Computed values

We ran HISS on silicon dangling bond with two Si neighbors and one O neighbor, near the interface between Si(001) and SiO2 (1.2 Å into the Si from interface 1, total charge 0, reaction: Si-H + HCl → Si-Cl + H2) (remark: one path at one site in one model; not checked against measurements) and found that its relative energy of the transition structure (zero: neutral passivated defect alone + gaseous HCl) is 1.69 eV, its final-state energy EFS measured from the neutral passivated site and gas-phase HCl at infinite separation is -0.67 eV and its asymptotic reaction energy (separated reactants to separated products) is -0.67 eV.